DFT results

A C atom (in C9H17HfN2O3; bonded to H, 2 C and Hf) of the adsorbed product of the step O-Hf(C5H5)(NMe2)2* + O3 → O-Hf(NMe2)2(C5H5O3)* (earlier: HfCp(NMe2)3 binds at O-H and loses NMe2 as HNMe2) on α-cristobalite SiO<sub>2</sub>(101) surface with 4.9 single silanol groups per nm² (coverage 0.61 × 10¹⁴ cm⁻²) was studied in r2SCAN ΔSCF on r2SCAN+rVV10 geometries (remark: its lab check passed, but had no case like this; the product may have lower forms), where its C 1s BE (vs. E<sub>vac</sub> of the adsorbate-free surface, one-point calibration to experiment) equals 289.00 eV.